Computed values

RPBE ΔSCF on r²SCAN+rVV10 geometries run on bare TiN(100), N atom (in C2H6N; bonded to 2 C, and to Ti of the surface) of the adsorbed product of the step W(NtBu)2(NMe2)2 → W(NtBu)2(NMe2)* + NMe2*, coverage 0.86 per nm² (remark: its lab check passed, but had no case like this; the product may have lower forms) finished: N 1s binding energy (referenced to the Fermi level, calibrated to one measured line) = 397.84 eV, N 1s binding energy shift relative to the substrate peak = 0.62 eV
DD-r²SCAN run on GaAs (gallium arsenide), substitutional Ag impurity at the Ga site, spin magnetic moments of 1 and 0 μB in charge states -1 and -2, respectively (remark: from an extrapolated curve; such barriers missed their lab check, and real ones can be far lower) finished: classical thermal barrier for hole capture from the 1D configuration-coordinate model, starting charge state -2 = 0.84 eV
LAK on r²SCAN geometries run on amorphous In-Ga-O with In:Ga = 1:1, O atom (bonded to 3 In and 1 Ga at 1.89 to 2.49 Å), defect-free, melt-quenched sample 7 (remark: such values missed their lab check; a learned potential made the glass) finished: ¹⁷O quadrupolar coupling constant C_Q = -2.22 MHz
binary-encounter-Bethe (BEB) theory on G0W0 levels//ωB97X-D3(BJ) run on gaseous ReCl, name: rhenium monochloride (remark: not checked against measurements; a ground state's spin is unsure) finished: total electron impact ionisation cross-section at 50 eV = 10.4 Å², total electron impact ionisation cross-section at 70 eV = 10.5 Å², total electron impact ionisation cross-section at 100 eV = 9.85 Å², total electron impact ionisation cross-section at 200 eV = 7.53 Å², total electron impact ionisation cross-section at 500 eV = 4.31 Å², total electron impact ionisation cross-section at 1000 eV = 2.59 Å²
r²SCAN+rVV10 run on Bi_6 on clean TiC(100), no chemical reaction with the support (remark: this method missed its lab check; a larger cell may hold a lower, longer shape) finished: E_upright/heaped − E_flat = 0.86 eV
LC-ωPBE-D3(BJ)/SMD//B3LYP-D4 run on aqueous cleavage of the Si-Si bond of Si(OH)3-SiH2PH2 (a cluster model of phosphorus-doped silicon) by HF, 1 M etchant, 3 more waters treated explicitly, associative channel (remark: this method missed its lab check) finished: Gibbs free energy of the product complex relative to the separated reactants at 25 °C = -95.1 kJ mol⁻¹
ωB97M-V/SMD//B3LYP-D4 run on aqueous-phase Si–O bond breaking by H3PO4 in the Si(OH)3-OC(O)CH3 cluster modelling deposited SiO2, 1 M etchant, 3 more waters treated explicitly, associative channel (remark: this method missed its lab check) finished: gas-phase electronic contribution to the activation free energy at 25 °C = -137.9 kJ mol⁻¹, implicit-solvent correction to the activation free energy at 25 °C = 99.3 kJ mol⁻¹, ZPE contribution to ΔG‡ at 25 °C = 13.1 kJ mol⁻¹, thermal enthalpy component of the free energy barrier at 25 °C = -6.1 kJ mol⁻¹, entropic contribution (−TΔS‡) to the Gibbs free energy of activation at 25 °C = 68.3 kJ mol⁻¹
RPBE//r²SCAN+rVV10 run on α-cristobalite SiO2(101) surface with 4.9 single silanols/nm², etch step (*O)3Si(NH2) + HF(g) + H2O(g) → (*O)3SiF + H2O(g) + NH3(g) (HF replacing NH2, with H2O as the proton's relay), lateral cell size: 1.63 nm² (remark: not checked against measurements; a proton is already shared or passed in the adsorbed state; other bonds change too) finished: coadsorption energy E_coads of both reactant molecules (negative = bound) = -0.99 eV
HSE06-D3//r²SCAN+rVV10 run on SiH2(NEt2)2 adsorbed on Si(111), with one Cl on each top Si atom, 0.65 intact molecules per nm² (remark: not checked against measurements; the gap nearly closes, so it's sensitive to the cell and method) finished: E_slab+ads − E_slab − E_ads,free = -0.60 eV
r²SCAN on r²SCAN+rVV10 geometries run on monoclinic ZrO2(-111) hydroxylated to 4.5 bridged OH groups/nm², P atom (bonded to 3 O and C) of intact adsorbed BuPO3H2, surface coverage 0.75 nm⁻² (remark: at best metastable, as a reacted form is lower) finished: ground-state Bader charge of P = 3.50 e, Bader charge on core-ionised P, counting the hole's positive charge = 2.80 e, ΔN_Bader of the adsorbate (core-hole state minus ground state, overestimates charge transfer) = 0.15
HISS run on oxygen vacancy with 2 incorporated hydrogen atoms near the interface of amorphous HfO2 on amorphous SiO2, a-HfO2 side of interface 1, d = 2.0 Å (remark: one site in one model; a nearby site is lower; a lower state of another sort isn't counted; not checked against measurements) finished: binding energy against dissociation into 2 free H atoms (positive = bound), with charge +1 conserved = 4.09 eV
LAK on r²SCAN geometries run on amorphous In-Zn-O with In:Zn = 1:2, Zn atom (bonded to 5 O at 1.94 to 2.45 Å), defect-free, melt-quenched sample 3 (remark: such values missed their lab check; a learned potential made the glass) finished: ⁶⁷Zn quadrupolar coupling constant C_Q = -12.3 MHz
ωB97M-V/SMD//B3LYP-D4 run on Si–O bond cleavage in Si(OH)3-OTi(OH)3 (titanium silicate cluster model) by HF in aqueous solution, 1 M etchant, 3 more waters treated explicitly, associative channel (remark: this method missed its lab check; includes the metal's uptake of water; the metal may hold too few waters; forms with a further bridge, which can be much lower, were left out) finished: relative Gibbs energy of the pre-reactive complex (25 °C, separated reactants as zero) = -10.0 kJ mol⁻¹, free energy of the Si–F bond-forming transition state TS1 relative to the isolated reactants at 25 °C = 27.9 kJ mol⁻¹, free energy of the adduct intermediate relative to the isolated reactants at 25 °C = -2.1 kJ mol⁻¹, Gibbs energy at 25 °C of the second transition state, where the silicon–oxygen bond breaks, referenced to infinitely separated reactants = 23.0 kJ mol⁻¹
r²SCAN + transition-state theory run on H interstitial defect in a-In-Ga-Sn-Zn-O (In:Ga:Sn:Zn = 2:1:1:2 at.), 145-atom supercell, sample 4 (remark: a learned potential made the glass; not checked against measurements) finished: proton diffusivity relative to that of the deuteron at 100 °C = 1.5, proton diffusivity relative to that of the deuteron at 200 °C = 1.4, proton diffusivity relative to that of the deuteron at 300 °C = 1.4, proton diffusivity relative to that of the deuteron at 400 °C = 1.4
LAK on r²SCAN geometries run on amorphous In-Ga-Zn-O (In:Ga:Zn = 4:1:1), O atom (bonded to 3 In at 2.06 to 2.20 Å), defect-free, melt-quenched sample 5 (remark: such values missed their lab check; a learned potential made the glass) finished: ¹⁷O quadrupolar coupling constant C_Q = 4.59 MHz
rev-vdW-DF2 run on bare Mo(110), band of the antisymmetric deformation of CH3 bonded to Al (2 modes per cell) at the reacting site after the step AlHMe2 → AlMe2* + H*, 1.1 nm² cell (remark: not checked against measurements; the product may have lower forms) finished: surface-normal component of the infrared intensity per cell = 0.7 km/mol
r2SCAN run on Ag (Fm-3m, No. 225), (110)[001] shear loading, all other σ_ij = 0 (remark: past the first instability in r2SCAN) finished: strain normal to the shear plane at 17.5% shear strain = -1.9 %, strain normal to the shear plane at 21% shear strain = -2.9 %, strain normal to the shear plane at 23% shear strain = -3.6 %, strain normal to the shear plane at 24.5% shear strain = -4.2 %, strain normal to the shear plane at 26.2% shear strain = -5.0 %, strain normal to the shear plane at 28% shear strain = -5.9 %
r2SCAN run on AlN (P63mc), ordered alloy with C on 1 of 8 Al sites, wurtzite structure, neutral Al7CN8 cell of symmetry Cm, in tension along [0001], other stresses relaxed (remark: the cell distorts with no load, and only one orientation of that was followed; on a coarse k-mesh that may miss the band edges) finished: E_g at the highest stress reached in r2SCAN (highest filled to lowest empty state, 0 if the impurity supplies carriers) = 0.75 eV
r²SCAN molecular dynamics run on reconstructed clean β-Si3N4(0001), one impact of a neutral 50 eV Ar atom, angle of incidence 30° (normal = 0°), 0.99 Å from N 1.7 Å below the top and 1.98 Å from Si 1.9 Å below the top, 0 K (remark: one trajectory, not a mean) finished: kinetic energy of the remaining atoms at the end of the simulation (440 fs) = 5.69 eV, rise in the system's potential energy when the run ends at 440 fs = 5.65 eV, total energy absorbed by the damping that represents the bulk at the final time of 440 fs = 34.07 eV
PBE0-D3(BJ)/SMD//B3LYP-D4 run on aqueous reaction of H3PO4 with Si(OH)3–NH2 (a molecular model of silicon nitride) to cleave the Si–N linkage, without additional explicit water molecules, etchant 1 mol L⁻¹, associative route (remark: this method missed its lab check) finished: relative Gibbs energy of the pre-reactive complex (25 °C, separated reactants as zero) = -24.2 kJ mol⁻¹, free energy of the Si–O bond-forming transition state TS1 relative to the isolated reactants at 25 °C = -13.1 kJ mol⁻¹, free energy of the adduct intermediate relative to the isolated reactants at 25 °C = -43.0 kJ mol⁻¹, Gibbs energy at 25 °C of the second transition state, where the silicon–nitrogen bond breaks, referenced to infinitely separated reactants = -18.7 kJ mol⁻¹, Gibbs free energy of the product complex relative to the separated reactants at 25 °C = -86.6 kJ mol⁻¹
ωB97M-V/C-PCM//B3LYP-D4 run on Si-Ge bond breaking by F⁻(aq) in SiGe modeled as a SiF3-Ge(GeH3)3 cluster, 1 M etchant, 3 more waters treated explicitly, associative channel (remark: this method missed its lab check) finished: free-energy difference at 25 °C (first intermediate, an adduct, minus separated reactants) = -26.1 kJ mol⁻¹, ΔG of TS2 vs. separated reactants (Si–O formation, 25 °C) = -13.2 kJ mol⁻¹, Gibbs free energy change from the separated reactants to the second intermediate, an adduct, at 25 °C = -24.3 kJ mol⁻¹, Gibbs free energy of TS3 (Si-Ge bond cleavage) relative to the separated reactants at 25 °C = -4.5 kJ mol⁻¹, ΔG(INT3) vs. separated reactants (bond broken, new group on the center, 25 °C) = -20.1 kJ mol⁻¹, ΔG(TS4) vs. separated reactants (H transfer, 25 °C) = -15.9 kJ mol⁻¹
optB86b-vdW on r²SCAN geometries run on Ti5Si3 (titanium silicide) (P63/mcm, No. 193), substitutional Fe impurity at the Si site (remark: not checked against measurements) finished: Fe impurity formation energy, referenced to bulk Fe and bulk Si = 2.20 eV
rev-vdW-DF2 run on elementary step cyclo[C(CC)CCHCHCH]_ads → CCHCHCHCCC_ads at the Al/Ru-terminated RuAl(110) surface (remark: this method missed its lab check) finished: forward barrier E_a,fwd, referenced to the adsorbed reactant = 1.02 eV
r²SCAN+rVV10 run on SiMe3(NMe2) adsorbed on hydroxylated MgO(111), with 13.1 bridging OH per nm², 1.09 intact molecules per nm² finished: shortest O-H···N hydrogen bond length, from surface H to acceptor N = 2.15 Å